First-principles data

When the band of the O-H stretch of hydrogen-bonded OH bonded to Si (one mode per cell) at the reacting site before the step O-MoOCl3* + NH3 → O-MoOCl2(NH2)* + HCl (earlier: MoOCl4 binds at O-H and loses Cl as HCl) on α-cristobalite SiO2(101) with 4.9 single silanols per nm² (1.6 nm² cell) is calculated with r²SCAN+rVV10 (remark: not checked against measurements), the integrated IR absorption intensity per cell, polarised along the surface normal is 130 km/mol.